Calculated properties

crystal	space group	functional	remark	result
(100) Cu₄GeS₄ surface	P2₁/c	r2SCAN meta-GGA	perhaps lowered by a distortion	surface energy 0.49 J/m^2
ZnAl₂SiO₆	R3	r²SCAN+U	-	volumetric mass density 4.70 g cm⁻³